First-principles data

crystal, symmetry, case, theory, remark, result
Co3Ni, "P63/mmc, hexagonal", "neutral H interstitial defect (H_i), 24 atoms per supercell", PBEsol, -, electronic density of states near the Fermi level (within about 0.4 eV) 0.804 states/eV per atom; spin polarisation near the Fermi level -53.97 %; net spin magnetisation per cell 33.15 μ_B; maximum atom-resolved spin moment 1.705 μ_B
Ti6FeGe2, "P-62m, hexagonal", "neutral missing Ge atom (V_Ge), 27 atoms per supercell", HSE06, -, electronic density of states near the Fermi level (within about 0.4 eV) 0.714 states/eV per atom
Hf3S4Te2, "P3m1, trigonal", "Ta on the Hf site (Ta_Hf) (site 2 of 3), 1/12 substitution", HSE06+D3(BJ), -, electronic density of states near the Fermi level (within about 0.4 eV) 0.216 states/eV per atom
pentatantalum trisilicide (Ta5Si3), "Fmmm, orthorhombic", "Au on the Si site (Au_Si) (10-fold site), 1/12 substitution", HSE06, -, electronic density of states near the Fermi level (within about 0.4 eV) 0.238 states/eV per atom
cubic Laves phase ThOs2, -, "Y on the Th site (Y_Th), x_Y = 12.5%", vdW-DF2, -, electronic density of states near the Fermi level (within about 0.4 eV) 1.093 states/eV per atom
Nb3MoRu2, "P4/mmm, tetragonal", "neutral Nb-on-Ru antisite defect (Nb_Ru), 24 atoms per supercell", r²SCAN, -, electronic density of states near the Fermi level (within about 0.4 eV) 0.585 states/eV per atom
Zr3Ti3V4Si6, Amm2, -, LDA, -, electronic density of states near the Fermi level (within about 0.4 eV) 0.694 states/eV per atom
Pt5S5Se3Te2, "P3m1, trigonal", "neutral Se-on-Te antisite defect (Se_Te) (site 2 of 2), 45 atoms per supercell", LDA, -, electronic density of states near the Fermi level (within about 0.4 eV) 0.284 states/eV per atom
TaV3Mo4, Pmmm, "W substituting for V (site 1 of 2), 1 in 12", r2SCAN+SOC, -, electronic density of states near the Fermi level (within about 0.4 eV) 0.752 states/eV per atom
SnZrNb2S8, P3m1, -, r2SCAN+D3(BJ)-ATM, -, electronic density of states near the Fermi level (within about 0.4 eV) 0.346 states/eV per atom
PdSnF6, "P-31c, trigonal", -, PBEsol, "doubtful: the average over energy may be far from the value at the Fermi level itself, and can even change the other way", electronic density of states near the Fermi level (within about 0.4 eV) 0.595 states/eV per atom
Hf2Ta2Se7Te, "Pm, monoclinic", "Bi on the Se site (Bi_Se) (site 5 of 7), 1/14 substitution", BEEF-vdW, -, electronic density of states near the Fermi level (within about 0.4 eV) 0.458 states/eV per atom